Computed values

Crystal & Space group & System & Method & Remark & Result \\
\hline
AgAuZn$_2$ & Fm$\bar{3}$m, cubic & r2SCAN structure & HSE06 + Boltzmann transport with a constant mean free path & not checked against measurements & transverse ordinary magnetoresistance Δρ/ρ$_0$ (three-axis mean, B × mean free path = 100 T·nm) 0.58 %; transverse ordinary magnetoresistance Δρ/ρ$_0$ (three-axis mean, B × mean free path = 1000 T·nm) 19 %; longitudinal orbital magnetoresistance Δρ/ρ at Bℓ = 100 T nm, averaged over three axes 0.24 %; longitudinal orbital magnetoresistance Δρ/ρ at Bℓ = 1000 T nm, averaged over three axes 9.2 % \\
interstitial H in amorphous In-Ga-Zn oxide (In:Ga:Zn = 4:1:1) & - & mean over samples & r2SCAN + transition-state theory & a learned potential made the glass; the activation energy is too high, to judge by measurements & log10 of the defect diffusion coefficient in cm²/s for charge state +1 at 100 °C -18.6; log10 of the defect diffusion coefficient in cm²/s for charge state +1 at 200 °C -15.0; log10 of the defect diffusion coefficient in cm²/s for charge state +1 at 300 °C -12.7; log10 of the defect diffusion coefficient in cm²/s for charge state +1 at 400 °C -11.0 \\
amorphous In-Ga-Zn oxide (In:Ga:Zn = 1:4:1) & - & O atom (bonded to 4 Ga; 3.91 Å from the defect) at interstitial H (charge -1; as H on metal; nearest metals In at 1.9 Å, In at 2.0 Å, Zn at 2.8 Å, In at 2.9 Å and Ga at 3.2 Å) & LAK on r2SCAN geometries & such values missed their lab check; a learned potential made the glass; usually not the lowest form at this charge & ¹⁷O quadrupole coupling C_Q (eQV_zz/h) 4.10 MHz \\
a-Ga-Zn-O (cation ratio Ga:Zn = 1:2) & - & Zn atom (neighbours O at 1.98, 1.98, 2.02 and 2.36 Å; nearest metal Zn at 2.81 Å; 1.38 Å from the defect) at an O vacancy (charge +1; the missing O was bonded to 1 Ga and 2 Zn; nearest metals Zn at 1.4 Å, Ga at 1.8 Å, Zn at 3.0 Å, Zn at 3.3 Å and Ga at 3.4 Å) & r²SCAN & a learned potential made the glass; this form is never the stable one in HSE06 & s-orbital spin population in the atom's PAW sphere 0.014 electrons; p-orbital spin population in the atom's PAW sphere 0.022 electrons; on-site d spin population (PAW sphere) 0.022 electrons \\
Si-doped InGaZnO$_4$ (R3m, 11.1% of In sites substituted, 1.4×10²¹ cm⁻³) & - & crystal with Ga and Zn in separate layers, periodic array of neutral dopants, at the undoped r2SCAN lattice, no spin-orbit coupling & r²SCAN & not checked against measurements & folding-corrected band slope dE/dk at the Fermi surface relative to the undoped band's 0.98; retained spectral weight (unfolded band, Fermi surface) 95 %; Si contribution to the band at the Fermi level 1.0 %; wavefunction weight of the undoped band on the replaced atom at k$_F$ 3.0 % \\
α-cristobalite SiO$_2$(101) with OSiMe3 and OH coverages of 2.4 and 2.4 nm⁻² & - & C atom (in a molecule with no bond to the surface; bonded to 2 C and N) of intact adsorbed aniline, coverage 0.61 per nm² & HSE06 ΔSCF on r2SCAN+rVV10 geometries & not checked against measurements; one of several forms of this termination & ΔE$_B$(C 1s) relative to C bound to N and 2 C in aniline(g) -0.96 eV \\
single Ru adatom on Cu(111) with Co in a quarter of its top layer & - & - & GGA-PBEsol & a lower site may have been missed; the added element's arrangement is assumed & d$_{min}$(adatom–Cu) at the saddle point of the lowest-energy hopping path 2.28 Å; adatom height at the transition state of the easiest hop, relative to the clean surface's outermost atom 1.67 Å; Bader charge at the saddle point for the most favorable hop 0.00 e; magnitude of the Hirshfeld atomic spin population N↑ − N↓ of the adatom at the easiest hop's saddle point 2.12 Bohr magnetons \\
hafnium dioxide & P4$_2$/nmc, tetragonal & Ca replacing Hf & r2SCAN with HSE06 band edges & a further charge may be stable & q$_{max}$ (stable charge states) 0.00 e; lowest stable charge state -2 e \\